DFT results

Within HSE, a P vacancy near the interface of pseudomorphic In0.5Ga0.5As on InP(001) (8.2 Å into the InP from interface 1, at a site bonded to 4 In) (remark: one site in one model; a metastable level; this method missed its lab check) is found to have a (0/-1) charge transition level above the VBM of In0.5Ga0.5As of 0.49 eV, an E_CBM(In0.5Ga0.5As) − ε(0/-1) of 0.02 eV, a (0/-1) charge transition level above the VBM of InP of 0.95 eV and an E_CBM(InP) − ε(0/-1) of 0.37 eV.

Within TASK, a V_O defect in the vicinity of the interface between Al2O3 and the As-terminated (001) surface of In0.5Ga0.5As (1.3 Å into the amorphous Al2O3 from interface 2, the lower As-terminated (001) face of In0.5Ga0.5As against Al2O3, at a site bonded to 3 Al) (remark: one site in one model; includes a wider rearrangement of the stack; not converged with the cell's size; a lower structure may be missing; the same calculation in HSE06 missed its lab check) is found to have a (+2/0) charge transition level above the VBM of In0.5Ga0.5As of 0.17 eV.

an As vacancy near the interface of pseudomorphic In0.5Al0.5As on In0.5Ga0.5As(001) (3.7 Å into the In0.5Ga0.5As from interface 1, at a site bonded to 2 Ga + 2 In) was studied in r²SCAN (remark: one site in one model; one charge is only metastable; the defect moves or rebonds away from this site; not converged with the cell's size; the same calculation in HSE06 missed its lab check), where its (-1/-3) charge transition level above the VBM of In0.5Ga0.5As equals 0.82 eV and its (-2/-3) charge transition level above the VBM of In0.5Ga0.5As equals 0.77 eV.